Calculated properties

When Ni4BiP3Te4 (space group P3m1) is calculated with rVV10, the transverse speed of sound in a polycrystal is 1.419 km/s and the elastic Debye temperature is 172.2 K. When KTlPdCl3Br (space group Pm) is calculated with PET-OMat-S (machine-learned potential), the transverse speed of sound in a polycrystal is 1.244 km/s and the elastic Debye temperature is 128.8 K. When orthorhombic SnHf2SiO8 (space group Cmm2) is calculated with DFT (PBEsol), the transverse speed of sound in a polycrystal is 3.811 km/s and the elastic Debye temperature is 566.1 K. When monoclinic ZrHf5C (space group Cm) is calculated with PET-MAD-S 1.6 (machine-learned potential), the transverse speed of sound in a polycrystal is 2.379 km/s and the elastic Debye temperature is 287.1 K. We ran SevenNet-0 (machine-learned potential) on tetragonal Zn4OTeS2 (space group P-42m) and found that its transverse speed of sound in a polycrystal is 2.053 km/s and its elastic Debye temperature is 252.7 K. We ran DFT (r2SCAN) on hexagonal BeO (beryllium oxide) (space group P63/m) and found that its transverse speed of sound in a polycrystal is 6.409 km/s and its elastic Debye temperature is 1054 K. When BeO (P63mc) is measured, the transverse speed of sound is 7059 m/s (ceramic, 99.5% pure, density 2.86 g/cm3, goniometric acoustic velocity) and the Debye temperature is 1173 K (approximate). When orthorhombic Al2Ga2As3P (space group Cmm2) is calculated with DFT (r2SCAN), the transverse speed of sound in a polycrystal is 3.378 km/s and the elastic Debye temperature is 397.2 K. We ran DFT (PBEsol) on monoclinic InAlGaB2N5 (space group Cm) and found that its transverse speed of sound in a polycrystal is 4.864 km/s and its elastic Debye temperature is 763.4 K. We ran hybrid DFT (HSE06) on CsRbIn2O2 (space group Cm) and found that its transverse speed of sound in a polycrystal is 1.604 km/s and its elastic Debye temperature is 176.6 K. When tetragonal PdCo2FeN (space group P4/mmm) is calculated with DFT (PBEsol), the transverse speed of sound in a polycrystal is 3.454 km/s and the elastic Debye temperature is 522.3 K. We ran MACE-MPA-0 (machine-learned potential) on monoclinic Ga3Cu6Sr2Ba (space group C2/m) and found that its transverse speed of sound in a polycrystal is 2.036 km/s and its elastic Debye temperature is 240.5 K. We ran DFT (PBEsol) on orthorhombic La2S2Se (space group Immm) and found that its transverse speed of sound in a polycrystal is 1.892 km/s and its elastic Debye temperature is 199.4 K.